Calculated properties

We ran r²SCAN on GaN in the NaCl (B1) structure containing 4.17% calcium and 4.17% zirconium on the metal sites (fully relaxed, single Ga44Ca2Zr2N48 SQS) (remark: the same calculation in HSE06 missed its lab check) and found that its calculated band-gap energy (counting any defect levels) is 1.2 eV. We ran r2SCAN + T-matrix and Boltzmann transport on an aluminum atom occupying a silicon lattice site in 3C-SiC in No. 216 (q = -1, without phonon-carrier scattering) (remark: this method missed its lab check on dopants that give free carriers; the defect's scattering is probably a little low) and found that its defect concentration for a 10% reduction in lattice thermal conductivity at room temperature is 7.1e+19 per cm³. We ran r2SCAN+rVV10 on rescaled rev-vdW-DF2 geometries on Rh(111) with one Rh atom 4.3 Å below the surface replaced by Cu (remark: the same calculation in rev-vdW-DF2 missed its lab check on pure metals; the slab may have a lower magnetic state) and found that its reaction energy ΔE for host + Cu(s) → Cu-substituted host + Rh(s) is 0.52 eV. When the reaction OH* + iPrOH → OiPr* + H2O (iPrOH = isopropanol) on methylated amorphous SiO2 (a model of SiOCH), with 2.8 Si-CH3 and 1.4 OH per nm² (1.45 nm² cell) is calculated with r2SCAN+rVV10 (remark: not checked against measurements; one patch of a glass that a learned potential made; the slab may have a lower form), the energy of the adsorbed products relative to the separated reactants is -0.57 eV, the reaction energy including product desorption, relative to the separated reactants is -0.27 eV and the energy required to desorb the gaseous product is 0.29 eV. When the recoil ejection of Cl from the surface of initially bare Si(100), with buckled dimers (p(2×2)), then modified (added Cl: 6.8 per nm²) (kick along the outward normal to the Cl atom, which has 1 Cl-Si bond to the surface and is outermost, 1.18 nm² cell at 0 K) is calculated with r2SCAN molecular dynamics (remark: not checked against measurements), the outward kinetic energy of escaped chlorine (estimated, 5.109 eV recoil) is 0.16 eV and the outward kinetic energy of escaped chlorine (estimated, 5.991 eV recoil) is 1.26 eV. When the initial uptake of (cyclopentadienyl)tris(dimethylamido)hafnium with no inhibitor on W(110), with half a layer of O in threefold hollows (2×1) versus amorphous SiO2 with 4.1 OH per nm² (precursor supplied at 10 Pa) is calculated with transition-state theory on optB88-vdW//r2SCAN+rVV10 (no better than guessing on published processes) (remark: r2SCAN+rVV10 missed its lab check on sticking probabilities; first steps on ideal surfaces, not a film's selectivity; one patch of a glass that a learned potential made; the slab has a lower form; this approach missed its lab check on selectivity; uptake on O-covered W may be too high), the log10 of the uptake rate on O-covered W over that on SiO2 (150 °C) is -0.5. We ran r2SCAN-D4//PBE0-D3(BJ) on the gas-phase reaction ZrEt4 + NH3 → ZrEt3(NH2) + C2H6 (remark: not checked against measurements; the barrier from the reactants' complex may be much higher) and found that its Δ‡H (one step, 298 K, from separated reactants) is 5.6 kJ mol⁻¹. When a two-atom system of uncharged Y and Hg in free space (pair energy minus the sum of the isolated-atom energies, lowest state found) is calculated with scalar-relativistic ωB97M-V (remark: not checked against measurements), the pair potential V(r) at r = 2.4 Å is 1.256 eV, the pair potential V(r) at r = 2.6 Å is 0.462 eV, the pair potential V(r) at r = 2.8 Å is 0.091 eV and the pair potential V(r) at r = 3 Å is -0.070 eV. When a phosphorus atom occupying an oxygen lattice site in InGaZnO4 in No. 10 (ordered cation arrangement, O site bonded to 2 Ga and 2 Zn at 2.03 Å on average, net magnetization 1 μB (q = +2), 0 μB (q = +1)) is calculated with DD-r2SCAN (remark: one charge is never the lowest (negative U); such values missed their lab check), the vertical PL energy, conduction band electron captured by the defect at q = +2 is 1.14 eV, the Franck-Condon photoionization energy for electron release from charge +1 is 3.23 eV, the vertical emission energy for radiative capture of a hole by the defect in charge state +1 is 0.85 eV and the vertical absorption energy for exciting a valence band electron to the defect at charge +2 is 2.94 eV. We ran transition-state theory on HSE06-D3(BJ)//r2SCAN+rVV10 on the reaction O-H* + MoO2Cl2 → O-MoO2Cl* + HCl at a full inhibitor layer of hexanethiol (bound by HexSH + OH* → C6H13S* + H2O; 4.5 per nm²), less one molecule per cell, on amorphous Al2O3 with 7.2 OH/nm² (1.11 nm² supercell, gas pressure 10 Pa) (remark: not checked against measurements; from a constrained structure, not a true saddle; one patch of a glass that a learned potential made; the separated products may be too high; the slab has a lower form; with estimated vibrations) and found that its log10(net TOF / s⁻¹) at 250 °C, without competing reactions is -4.1, its log10(net TOF / s⁻¹) at 400 °C, without competing reactions is -3.2 and its log10(net TOF / s⁻¹) at 550 °C, without competing reactions is -2.6. We ran RPBE//r2SCAN+rVV10 on the etch step (*N)2(*NH)Si(NH2) + HF(g) → (*N)(*NH)SiF(NH2) + *NH (HF breaking the Si-N back bond (to *N)) on β-Si3N4(0001) with 6.0 NH2 and 6.0 NH per nm² (1.50 nm² cell) (remark: not checked against measurements) and found that its binding energy of the reactant on the surface before reaction (negative if bound) is -0.50 eV. We ran transition-state theory on optB88-vdW//r2SCAN+rVV10 on the reaction C4H10O3P* + H2O → BuPO3H2 + OH* at a full inhibitor layer of butylphosphonic acid (bound by BuPO3H2 + OH* → PC4H10O3* + H2O; 4.5 per nm²) on hydroxylated monoclinic ZrO2(-111), with 4.5 bridging OH per nm² (1.33 nm² cell, gas at 10 Pa) (remark: r2SCAN+rVV10 missed its lab check on layers' densities and losses; a higher saddle may lie on the way; the reference surface relaxed to a lower form) and found that its Ea(from adsorbed state, 250 °C) in the Arrhenius rate law is 0.69 eV, its common logarithm of the forward reaction rate coefficient (per second, from the adsorbed state) at 250 °C is 5.3, its base-10 logarithm of the reverse rate coefficient in s⁻¹ at 250 °C is 13.0 and its log10 of the reaction probability at 250 °C is -13.8. We ran LAK on r2SCAN geometries on an O atom (bonded to 1 In, 1 Ga and 2 Zn; 3.79 Å from the defect) at an O vacancy holding one H (charge -1; as H on metal; the missing O was bonded to 2 In and 2 Zn; nearest metals Zn at 1.6 Å, In at 1.9 Å, Zn at 2.3 Å, In at 2.8 Å and Zn at 3.5 Å) in non-crystalline In–Ga–Zn oxide with [In]:[Ga]:[Zn] = 1:1:2 (remark: such values missed their lab check; a learned potential made the glass; metals trap two of the electrons, and in HSE06 such forms are almost never as stable as charge +1) and found that its C_Q (e²qQ/h) of ¹⁷O is 3.38 MHz. When tin-doped monoclinic ZrO2, S.G. P21/c, 3.12% cation-site doping, 3.12% of O sites vacant and uncompensated (fully relaxed, single Zr31SnO62 SQS) is calculated with r2SCAN+rVV10, the mean Born charge of tin is 1.85 e, the mean Born charge of zirconium is 5.31 e and the mean Born charge of oxygen is -2.69 e. When Si-terminated C49-TiSi2(021) (lattice parameters a < c < b) covered with atomic oxygen (supercell area of 1.36 nm²) is calculated with rev-vdW-DF2, the work function Φ at 0.7 nm⁻² is 4.98 eV, the mean Bader charge per adsorbate at 0.7 per nm² is -1.43 e, the work function Φ at 2.2 nm⁻² is 5.13 eV, the mean Bader charge per adsorbate at 2.2 per nm² is -1.38 e, the work function Φ at 3.7 nm⁻² is 5.28 eV and the mean Bader charge per adsorbate at 3.7 per nm² is -1.36 e. When gaseous AlMe3(NH3) (name: amminetrimethylaluminium) is calculated with ωB97M-V without VV10//ωB97X-D3(BJ) (remark: not checked against measurements), the electronic contribution to the mean static polarizability is 11.8 Å3. When an ordered monolayer of the carboxylic acid C12H24O2 (R-COOH → RCOO* + ½ H2, R = undecyl) on pristine Cu(100) is calculated with BEEF-vdW on rev-vdW-DF2 geometries (remark: this kind of calculation missed its lab check), the grafting density giving the lowest per-molecule energy (of 3.94, 4.51 and 5.26) is 4.51 molecules/nm². We ran rev-vdW-DF2 on surface-bound CO on the (0001) facet of ruthenium (supercell area of 1.02 nm²) (remark: a forced packing, past saturation) and found that its E_ads per adsorbate at 17.7 nm⁻² (average, negative = bound) is -0.94 eV. When two-layer PtS2 with antiparallel alignment and atomic planes ordered AbC AcB from bottom to top (with -2% biaxial strain applied, stacking notation starts at the bottom, capitals mark anions) is calculated with HSE06 on r2SCAN+rVV10 geometries (remark: not checked against measurements), the ΔV (electrostatic potential averaged over atomic sites, top layer − bottom layer) is 78.3 mV. As measured, VSi2 (P6222) has a work function of 3.2 eV (298 K). We ran RPBE//rev-vdW-DF2 on the (10-12) surface of VSi2 in P6222 (outer planes as cut: Si/VSi/V/VSi at depths of 0.0/0.4/0.8/1.2 Å) (remark: not checked against measurements) and found that its workfunction is 4.2 eV. We ran scalar-relativistic CCSD(T) on a two-atom system of uncharged O and Cl in free space (pair energy minus the sum of the isolated-atom energies, lowest state found) (remark: not checked against measurements) and found that its pair potential V(r) at r = 1.4 Å is -2.058 eV. When a titanium atom occupying a hafnium lattice site in HfZrO4 in No. 7 (polar orthorhombic phase, Hf and Zr in alternate (001) planes, charge -2, spin 1, about C1 symmetry, nucleus: Hf with 7 O at 2.06 to 2.23 Å, 3.46 Å from the atom with the most spin) is calculated with PBEsol on HSE06 geometries, the Voronoi spin population of the atom is 0.017 electrons. When the elementary step CH3C(CH2)NC(CH3)NC(CH2)CH2* → CH2C(CH2)NC(CH3)NC(CH2)CH2* + H* on the Ni-terminated (100) surface of δ-Ni2Si (axes b < a < c) is calculated with RPBE//rev-vdW-DF2 (remark: not checked against measurements), the energy of reaction with all species adsorbed separately is 0.41 eV. When MeOH adsorbed on Si0.5Ge0.5(100), with OH on each dimer's Si and H on its Ge, on alternate sides of the row (coverage 0.82 per nm², intact) is calculated with ωB97M-V//r2SCAN+rVV10 (remark: not checked against measurements; one random arrangement of the alloy), the ΔE_ads (negative means binding) is -0.69 eV. We ran optB86b-vdW on r2SCAN geometries on vacancy-mediated silver diffusion in Ti2AlC in No. 194 (substituting for Al, as a complex with a vacant Al site) (remark: not checked against measurements; activation energies built on it missed their lab check) and found that its migration energy in the (001) plane is 0.83 eV and its highest saddle-point energy for solute jumps, relative to the most stable solute–vacancy pair is 0.32 eV. We ran ωB97M-V//ωB97X-D3(BJ) on gaseous MnH(CO)5 (name: pentacarbonylhydridomanganese) (remark: not checked against measurements) and found that its EA_ad is 0.24 eV. When O vacancy with added H near the amorphous SiO2/amorphous InGaZnO4 interface (model 2) (0.4 Å from interface 1 on the amorphous SiO2 side) is calculated with r²SCAN (remark: one site in one model; includes a wider rearrangement of the stack; not checked against measurements), the hydrogen binding energy with respect to interstitial H 5.0 Å into amorphous SiO2 (positive = bound), Fermi level at the conduction-band minimum of amorphous InGaZnO4 is 0.88 eV. We ran LAK on r2SCAN geometries on a Ga atom (bonded to 4 O at 1.79 to 1.83 Å) in a-GaZnO (Ga:Zn = 5:1) (quenched sample no. 2, free of defects) (remark: such values missed their lab check; a learned potential made the glass; the sign means little, as η is near 1) and found that its ⁷¹Ga quadrupole coupling constant (C_Q) is 14.2 MHz. We ran one-shot HSE06 on r2SCAN+rVV10 orbitals and geometries on an unsupported 4-cation-layer HfO2 (111) slab cleaved from the centrosymmetric orthorhombic Pbcn phase (pristine surface, indexed using lattice parameters 4.9, 5.7 and 5.2 Å) (remark: not checked against measurements) and found that its parent bulk phase energy with the monoclinic (P21/c) bulk set to zero is 65.4 meV per cation. We ran RPBE on the Σ41 (910)[001] symmetric tilt grain boundary in fcc Ir (remark: the same calculation in r2SCAN missed its lab check) and found that its grain boundary formation energy is 1.668 J m⁻². We ran r2SCAN+rVV10 on rescaled r2SCAN geometries on O migration by the interstitial mechanism in TiAlN2 in I41/amd (at rest O takes a site of N and pushes that atom out) (remark: not checked against measurements; by separate channels that join only at a higher energy) and found that its diffusion barrier in the (001) plane without zero-point correction is 2.37 eV and its energy barrier to diffusion parallel to the (001) plane with zero-point vibrational energy from r2SCAN is 2.36 eV. We ran r2SCAN+rVV10 on a neutral Mg atom on Ga's site in H-covered GaN(0001) (H on three top atoms in four, 1.05 nm² cell) (remark: includes a rearrangement of the surface; the polar slab has an unscreened field) and found that its Bader charge of the Mg atom (in the top atomic layer (a covered site)) is 1.70 e.